## aqueous conversion of [Zr(P2O7)(H2O)6] (square antiprismatic, singlet, ligand bound by 2 phosphoryl O) to [Zr(HP2O7)(OH)(H2O)4] (pentagonal bipyramidal, singlet, ligand bound by 2 phosphoryl O, protonated at phosphoryl O), balanced by liquid water; ligand, in any protonation state: pyrophosphate
LC-ωPBE-D3(BJ)/SMD//B3LYP-D4 with no outer waters results
remark: not checked against measurements
standard Gibbs energy change at 25 °C: -20.5 kJ/mol

## aqueous conversion of [Mg(C6H4O2)(OH)(H2O)2]⁻ (trigonal bipyramidal, singlet, ligand bound by 2 phenolic O) to [Mg(C6H4O2)(OH)(H2O)4]⁻ (octahedral, singlet, ligand bound by 1 phenolic O), balanced by liquid water; ligand, in any protonation state: catecholate
ωB97M-V/SMD//B3LYP-D4 with 12 explicit outer waters and a learned potential's vibrations results
remark: not checked against measurements; unsure by about 10 kJ/mol
standard Gibbs energy change at 25 °C: 7.0 kJ/mol

## aqueous conversion of [Y(C5H7O2)(OH)(H2O)5]⁺ (square antiprismatic, singlet, ligand bound by 2 carbonyl O) to [Y(C5H7O2)(OH)(H2O)4]⁺ (pentagonal bipyramidal, singlet, ligand bound by 2 carbonyl O), balanced by liquid water; ligand, in any protonation state: acetylacetonate
LC-ωPBE-D3(BJ)/SMD//B3LYP-D4 with no outer waters results
remark: not checked against measurements
standard Gibbs energy change at 25 °C: -9.3 kJ/mol

## aqueous conversion of [Co(C6H4O7)(H2O)3]⁻ (octahedral, singlet, ligand bound by 1 alcohol O and 2 carboxyl O) to [Co(C6H5O7)(OH)(H2O)2]⁻ (octahedral, quintet, ligand bound by 1 alcohol O and 2 carboxyl O, protonated at carboxyl O), balanced by liquid water; ligand, in any protonation state: citrate
ωB97M-V/SMD//B3LYP-D4 with no outer waters results
remark: not checked against measurements
standard Gibbs energy change at 25 °C: 36.0 kJ/mol

## aqueous conversion of [NiCl4(H2O)2]⁻ (octahedral, doublet) to [NiCl4(H2O)]⁻ (square pyramidal, doublet), water in the balanced reaction taken as liquid
PBE0-D3(BJ)/SMD//B3LYP-D4 with no outer waters results
remark: not checked against measurements
standard Gibbs energy change at 25 °C: -5.3 kJ/mol

## aqueous conversion of [Ce(C4H5O6)(H2O)6]³⁺ (dodecahedral, singlet, ligand bound by 1 alcohol O and 1 carboxyl O, protonated at alcohol O and carboxyl O ×2) to [Ce(C4H5O6)(H2O)7]³⁺ (tricapped trigonal prismatic, singlet, ligand bound by 1 alcohol O and 1 carboxyl O, protonated at alcohol O and carboxyl O ×2), balanced by liquid water; ligand, in any protonation state: L-tartrate
r²SCAN-D4/SMD//B3LYP-D4 with no outer waters results
remark: not checked against measurements
standard Gibbs energy change at 25 °C: 2.1 kJ/mol

## aqueous conversion of [Mn(HSO4)(H2O)5]⁺ (octahedral, sextet, ligand bound by 1 sulfuryl O, protonated at sulfuryl O) to [Mn(HSO4)(H2O)4]⁺ (octahedral, sextet, ligand bound by 2 sulfuryl O, protonated at sulfuryl O), balanced by liquid water; ligand, in any protonation state: sulfate
r²SCAN-D4/SMD//B3LYP-D4 with no outer waters results
remark: not checked against measurements
standard Gibbs energy change at 25 °C: 18.6 kJ/mol

## aqueous conversion of [Ce(NO3)(H2O)7]²⁺ (capped square antiprismatic, doublet, ligand bound by 2 O) to [Ce(NO3)(H2O)6]²⁺ (dodecahedral, doublet, ligand bound by 2 O), balanced by liquid water; ligand, in any protonation state: nitrate
r²SCAN-D4/SMD//B3LYP-D4 with no outer waters results
remark: not checked against measurements; Ce's f orbital was held fixed, which can move it by several kJ/mol
standard Gibbs energy change at 25 °C: 6.1 kJ/mol

## the aqueous conversion of [Zn(C2H3O2)3(H2O)3]⁻ (octahedral, singlet, ligand bound by 3 carboxyl O) to [Zn(C2H3O2)3(H2O)2]⁻ (trigonal bipyramidal, singlet, ligand bound by 3 carboxyl O), balanced by liquid water; ligand, in any protonation state: acetate
r²SCAN-D4/SMD//B3LYP-D4 with no outer waters results
remark: not checked against measurements
standard Gibbs energy change at 25 °C: -5.4 kJ/mol

## aqueous conversion of [Sn(C6H5O2)(H2O)2]⁺ (distorted seesaw, singlet, ligand bound by 1 phenolic O and 1 phenolic OH, protonated at coordinated phenolic O) to [Sn(C6H5O2)(H2O)3]⁺ (seesaw, singlet, ligand bound by 1 phenolic O, protonated at phenolic O), balanced by liquid water; ligand, in any protonation state: catecholate
r²SCAN-D4/SMD//B3LYP-D4 with no outer waters results
remark: not checked against measurements
standard Gibbs energy change at 25 °C: 17.3 kJ/mol

## aqueous conversion of [Cu(NH3)(H2O)5]³⁺ (octahedral, triplet) to [Cu(NH3)(H2O)5]³⁺ (octahedral, singlet)
PBE0-D3(BJ)/SMD//B3LYP-D4 with no outer waters results
remark: not checked against measurements
standard Gibbs energy change at 25 °C: 55.9 kJ/mol

## aqueous conversion of [Ca(C2H5O7P2)(H2O)6]⁻ (pentagonal bipyramidal, singlet, ligand bound by 1 phosphoryl O, protonated at alcohol O and phosphoryl O) to [Ca(C2H5O7P2)(H2O)7]⁻ (square antiprismatic, singlet, ligand bound by 1 phosphoryl O, protonated at alcohol O and phosphoryl O), balanced by liquid water; ligand, in any protonation state: 1-hydroxyethane-1,1-diphosphonate
ωB97M-V/SMD//B3LYP-D4 with 12 explicit outer waters and a learned potential's vibrations results
remark: not checked against measurements; unsure by about 10 kJ/mol
standard Gibbs energy change at 25 °C: 4.0 kJ/mol

## aqueous conversion of [Co(C10H12N2O8)]⁻ (octahedral, singlet, ligand bound by 2 amine N and 4 carboxyl O) to [Co(C10H12N2O8)(H2O)]⁻ (octahedral, singlet, ligand bound by 2 amine N and 3 carboxyl O), balanced by liquid water; ligand, in any protonation state: ethylenediaminetetraacetate
PBE0-D3(BJ)/SMD//B3LYP-D4 with no outer waters results
remark: not checked against measurements
standard Gibbs energy change at 25 °C: 29.0 kJ/mol

## the aqueous conversion of [Ti(H2PO4)(H2O)5]²⁺ (octahedral, doublet, ligand bound by 1 phosphoryl O, protonated at phosphoryl O ×2) to [Ti(H2PO4)(H2O)6]²⁺ (pentagonal bipyramidal, doublet, ligand bound by 1 phosphoryl O, protonated at phosphoryl O ×2), balanced by liquid water; ligand, in any protonation state: phosphate
PBE0-D3(BJ)/SMD//B3LYP-D4 with no outer waters results
remark: not checked against measurements
standard Gibbs energy change at 25 °C: 23.8 kJ/mol

## aqueous conversion of [TiF(OH)3(H2O)2]⁻ (distorted octahedral, doublet) to [TiF(OH)3(H2O)]⁻ (trigonal bipyramidal, doublet), water in the balanced reaction taken as liquid
r²SCAN-D4/SMD//B3LYP-D4 with no outer waters results
remark: not checked against measurements
standard Gibbs energy change at 25 °C: 1.5 kJ/mol

## aqueous conversion of [PbBr(H2O)4]⁺ (roughly square pyramidal, singlet) to [PbBr(H2O)3]⁺ (seesaw, singlet), water in the balanced reaction taken as liquid
LC-ωPBE-D3(BJ)/SMD//B3LYP-D4 with no outer waters results
remark: not checked against measurements
standard Gibbs energy change at 25 °C: -10.1 kJ/mol